crystal; symmetry; system; method; result
AgHfGe2; P4/nmm; tin substituting for germanium (next to 4 Ge and 4 Hf), substitution level 1/16; MACE-MPA-0 (machine-learned potential); substitution energy 0.4 eV
Cu5Rh3; R-3m; neutral vacant rhodium site, Rh-rich limit, 32-atom supercell; PET-OMAD-S (machine-learned potential); formation energy 1.3 eV
In4CdAs4Se (11-20) surface; R3m; 4.3-Å-thick slab; HSE06 hybrid DFT; calculated band gap 2.2 eV
Sr2CuGa; R3m; (11-20) surface, 6.5 Å film; r2SCAN meta-GGA; work function 2.8 eV